Simulation summary

Crystal; Symmetry; Case; Method; Remark; Result
ilmenite-type TiSnO3; -; interstitial H atom, in the growth that favours it most; r²SCAN+rVV10 with HSE06 band edges; further charges may be stable; formation energy (charge +1, Fermi level at VBM) 0.22 eV
calcium copper gold arsenide (Ca2Cu4AuAs3); P-4m2; -; r2SCAN meta-GGA; -; "principal component of the electric field gradient at the gold site 10.7 ×10²¹ V/m²; asymmetry parameter η of the Au EFG tensor 0.00"
CdAsP; I212121; Si on P's site; HSE06 hybrid DFT; further charges may be stable; "(−/+) CTL above the VBM 0.29 eV; (−/+) CTL below the CBM 0.86 eV"
indium aluminum arsenide (In7AlAs8); F-43m; neutral In vacancy, site 4a at 0 0 0, In-rich; r²SCAN+rVV10; ends as As on In's site beside a vacancy of As; defect formation energy 3.15 eV
57R-silicon carbide; -; holes; HSE06 + spin-orbit coupling; -; "S at carrier concentration 1e+18 cm⁻³ and T = 600 K 700 μV K⁻¹; S at carrier concentration 1e+19 cm⁻³ and T = 600 K 501 μV K⁻¹; S at carrier concentration 1e+20 cm⁻³ and T = 600 K 305 μV K⁻¹; S at carrier concentration 1e+21 cm⁻³ and T = 600 K 123 μV K⁻¹"
CoSnAs; Pmn21; -; r²SCAN + spin-orbit coupling; -; "MCA constant 0.16 MJ/m³; magnetocrystalline anisotropy energy 0.053 meV per magnetic atom"
I41md TaAs(001) on Pnma SrCO3(101); -; -; r²SCAN+rVV10 with HSE06 band edges; this method failed a lab check: a barrier's change between two metals on one substrate; "electron injection barrier 3.74 eV; hole injection barrier 2.66 eV"
VMoIrPt; Pmmm; -; r2SCAN meta-GGA; -; "size of the Mo NMR quadrupolar coupling C_Q 0.608 MHz; highest nuclear quadrupole resonance frequency of molybdenum 0.166 MHz; principal component of the electric field gradient at the iridium site -3.20 ×10²¹ V/m²; asymmetry parameter η of the Ir EFG tensor 0.64; size of the Ir NMR quadrupolar coupling C_Q 63.2 MHz; highest nuclear quadrupole resonance frequency of iridium 33.7 MHz"
Ba3Mg2Sb4; C2/m; -; r²SCAN + spin-orbit coupling; The undoped crystal's own electrons and holes change the coefficient by 10 μV/K or more up to 10²⁰ per cm³ at 300 K, up to 10²⁰ at 600 K and up to 10²⁰ at 900 K, and the second set's often at heavier doping and lower temperature too. Those values, of which some even have their sign reversed, hang on the overlap, and on giving electrons and holes the same relaxation time. r2SCAN can close a real gap. HSE06 gives these bands no gap; intrinsic Seebeck coefficient along the second most conductive axis at 300 K 6 μV K⁻¹
terbium vanadium oxide (TbVO3); P21/c; -; r²SCAN+U; -; incompressibility 202 GPa
Bi2Te2S/PtSeS bilayer; -; -; HSE06 with a spin-orbit shift; -; "calculated bandgap of PtSeS 2.111 eV; calculated bandgap of Bi2Te2S 0.576 eV"
orthorhombic Cu3PSe4(010)/orthorhombic SnS(100) interface; -; -; r²SCAN+rVV10 with HSE06 band edges; this method missed its lab check; electron barrier from SnS into Cu3PSe4 -0.42 eV
Tl2MnCl3F; Immm; -; r²SCAN + spin-orbit coupling; -; "orbital contribution to the Mn magnetic moment with spins oriented along the c axis 0.003 μB; m_orb(Mn) for M ∥ [1 0.02 0] 0.004 μB"
In2TeS2; I41md; -; r²SCAN+rVV10; -; "1D u_rms(In) at 298 K 0.140 Å; 1D u_rms(Te) at 298 K 0.173 Å; 1D u_rms(S) at 298 K 0.135 Å"
tetragonal ZnSnP2(101)/tetragonal CuAlSe2(101) interface, fit 2; -; -; r²SCAN+rVV10 with HSE06 band edges; this method missed its lab check; "hole barrier from ZnSnP2 into CuAlSe2 0.50 eV; electron barrier from CuAlSe2 into ZnSnP2 -0.10 eV"
V4AsPN2; P-6m2; -; r²SCAN + spin-orbit coupling; -; "orbital contribution to the As magnetic moment with spins oriented along the c axis 0.004 μB; m_L(As) with spins along the a direction 0.002 μB"
PbB5O7F3; Cmc21; -; r2SCAN meta-GGA; -; "1D u_rms(Pb) at 298 K 0.100 Å; 1D u_rms(B) at 298 K 0.095 Å; 1D u_rms(O) at 298 K 0.109 Å; 1D u_rms(F) at 298 K 0.140 Å"
strontium aluminum hydride (SrAlH5); Pbcm; electrons; r²SCAN + spin-orbit coupling; -; S at carrier concentration 1e+21 cm⁻³ and T = 300 K -25 μV K⁻¹
rhombohedral perovskite lanthanum aluminate; -; complex formed by a Sr atom occupying a La lattice site and an interstitial H atom; r2SCAN meta-GGA; -; metastable (2−/−) CTL above the VBM 2.62 eV
Sc2(HPO3)3; P63/m; at 300 K; r2SCAN meta-GGA; -; median lifetime of heat-carrying phonons along the direction of lowest thermal conductivity 8.4 ps
Ti2FeAl; P4/mmm; -; r²SCAN + spin-orbit coupling; -; "orbital contribution to the Ti magnetic moment with spins oriented along the c axis -0.012 μB; orbital contribution to the Fe magnetic moment with spins oriented along the c axis 0.029 μB; m_L(Ti) with spins along the a direction -0.014 μB; m_L(Fe) with spins along the a direction 0.030 μB"
BaSrInGa; F-43m; -; r2SCAN meta-GGA; -; calculated bandgap 0.00 eV
Pu2N2Se; P-3m1; -; r2SCAN meta-GGA; -; "per-atom electron population of the occupied Pu(6d) states 1.7; barycentre of the filled part of the Pu 6d band referenced to the valence band edge E_v -3.30 eV; per-atom electron population of the occupied Pu(5f) states 5.0; barycentre of the filled part of the Pu 5f band referenced to the valence band edge E_v -1.52 eV; per-atom electron population of the occupied N(2p) states 3.7; barycentre of the filled part of the N 2p band referenced to the valence band edge E_v -3.00 eV"
In3Ga2; P4/mbm; -; r2SCAN meta-GGA; -; E_hull 78 meV per atom